HfZr2Pt4Ge4 in Immm | r²SCAN+rVV10 (remark: doubtful: the average over energy may be far from the value at the Fermi level itself, and can even change the other way) | average DOS within approximately ±0.4 eV of the Fermi level 0.303 states/eV per atom
HgSn2Se3 in I4/mmm | HSE06 | average DOS within approximately ±0.2 eV of the Fermi level 0.254 states/eV per atom
BaPtTeO6 in P312 | MACE-MPA-0 (machine-learned potential) (remark: without LO-TO splitting) | maximum zone-center phonon frequency (no LO-TO splitting) 602 cm⁻¹
Pb5Sn2Se7 in Immm, Immm order with 29% unlike pairs | GFN1-xTB (tight binding) | configurational energy relative to the ordered Immm structure containing 43% unlike pairs 6.093 meV atom⁻¹
C6N6O3 in P21/c, at 2 GPa | rVV10 (remark: without LO-TO splitting) | maximum zone-center phonon frequency (no LO-TO splitting) 2259 cm⁻¹
NbPdNi2Si4 in Pm, on the lattice of HfPdNi2Si4 | PBEsol | average DOS within approximately ±0.2 eV of the Fermi level 0.379 states/eV per atom
In3Ga3NP4As in P1, +1.5% biaxial strain in the (010) plane | PET-OMAD-S+D3(BJ) (machine-learned potential) | cell volume per atom 21.0 Å³/atom
Ga2Se2Te in R3m | optPBE-vdW | lowest zone-centre optic mode frequency (negative when imaginary) -68.96 cm⁻¹
Nb4Au3 in P6/mmm | LDA | average DOS within approximately ±0.2 eV of the Fermi level 0.939 states/eV per atom
Sr2TeCl2 in R-3m | SCAN+rVV10 | hole eff. mass (directional harmonic avg.) 0.713 m0
ordered CdBeSe0.5Te1.5 in P3m1 | r2SCAN | C13 30.25 GPa | C33 117.1 GPa | C44 18.57 GPa | VRH Poisson's ratio 0.330 | speed of sound (longitudinal, polycrystalline) 3.677 km s⁻¹ | speed of sound (shear waves, polycrystal) 1.853 km s⁻¹
C14H4Br10 in P-1 | rVV10 | calculated energy band gap 2.15 eV
Ta2SnTe4 in Imm2 | r2SCAN | mass density 8.145 g/cm³ | average nearest-neighbour interatomic distance 2.831 Å | unit-cell edge length a 3.708 Å | lattice parameter b 16.83 Å | unit-cell edge length c 6.476 Å | mean first-shell distance ⟨R⟩ for the Te site 2.837 Å
KPbTa2O6 in Fm-3m, +2% uniaxial strain along [110] | HSE03 | average DOS within approximately ±0.2 eV of the Fermi level 0.202 states/eV per atom
Pb3SnSeTe2S in Pmm2, -1.6% biaxial strain in the (001) plane | HSE06 (remark: doubtful: the cells may differ in a second way, such as a distortion that only some of them made, so their differences needn't come from the stated change) | calculated smallest valence-to-conduction band gap at the same k-point 0.367 eV
HgZn3S3Te in R3m, +1.6% biaxial strain in the (0001) plane | r2SCAN | out-of-plane strain ε_⊥ for the (0001) orientation -1.018 %